We ran r2SCAN+SOC on MoWO5 (space group I4mm) (pressure: 9 GPa) and found that its electronic density of states near the Fermi level (within about 0.2 eV) is 0.369 states/eV per atom. When SnGe (space group I-4m2) is calculated with LDA, the electronic density of states near the Fermi level (within about 0.2 eV) is 0.413 states/eV per atom and the ⟨vF⟩ is 12.66 10⁵ m/s. When Ag2Cu3PdSn2 (space group Pm) is calculated with LDA, the electronic density of states near the Fermi level (within about 0.2 eV) is 0.286 states/eV per atom. When WP (space group P-6m2) is calculated with PBEsol, the electronic density of states near the Fermi level (within about 0.2 eV) is 0.380 states/eV per atom, the ⟨vF⟩ is 6.846 10⁵ m/s, the ħω_p (directional average) is 6.009 eV, the ħω_p,ab is 5.638 eV, the Drude plasma energy ħω_p along the c axis is 6.690 eV and the product of resistivity and electron mean free path, averaged over directions is 10.31 10⁻¹⁶ Ω m². When Zr2CTe2 (space group I4/mmm) is calculated with PBE (remark: doubtful), the electronic density of states near the Fermi level (within about 0.2 eV) is 0.268 states/eV per atom. We ran r2SCAN on B2 LuIr (space group Pm-3m) ((001) biaxial strain, ε = -0.5%) (remark: doubtful) and found that its electronic density of states near the Fermi level (within about 0.2 eV) is 0.183 states/eV per atom and its ⟨vF⟩ is 2.391 10⁵ m/s. We ran PBEsol on CdZrBi2 (space group R-3m) and found that its electronic density of states near the Fermi level (within about 0.2 eV) is 0.480 states/eV per atom and its ⟨vF⟩ is 6.310 10⁵ m/s. We ran PBEsol on Sr2NbTiO6 (space group P4/mmm) and found that its electronic density of states near the Fermi level (within about 0.2 eV) is 0.190 states/eV per atom. We ran WC on GaAlO3 (space group Pm-3m) and found that its electronic density of states near the Fermi level (within about 0.2 eV) is 0.426 states/eV per atom. We ran r2SCAN on Si2CGe (space group P-4m2) and found that its electronic density of states near the Fermi level (within about 0.2 eV) is 0.111 states/eV per atom. We ran PBEsol on Ti3Mn3InBi (space group Amm2) (remark: doubtful) and found that its electronic density of states near the Fermi level (within about 0.2 eV) is 0.876 states/eV per atom, its spin polarization near the Fermi level is -6.47 % and its largest single-site spin moment (m_max) is 2.442 μB. When Na2PF (space group P-6m2) (pressure: 5 GPa) is calculated with PBEsol, the electronic density of states near the Fermi level (within about 0.2 eV) is 0.136 states/eV per atom.